VPS3 (space group C2/m); r²SCAN+rVV10; volumetric mass density 3.07 g/cc; ΔE vs. competing phases -42 meV/atom; cohesive energy E_c 4.33 eV atom⁻¹
YFe2SiC (space group Cmcm); DFT (PBEsol); volumetric mass density 6.29 g/cc; density of states at the Fermi level 0.78 per eV per atom
hafnium germanate (space group I4₁/a); DFT (r2SCAN); volumetric mass density 8.44 g/cc; ΔE vs. competing phases -18 meV/atom; cohesive energy E_c 6.43 eV atom⁻¹
Fe₆CN₃ (space group R3), no spin; DFT (r2SCAN); volumetric mass density 7.59 g/cc; cohesive energy E_c 4.61 eV atom⁻¹; density of states at the Fermi level 1.389 per eV per atom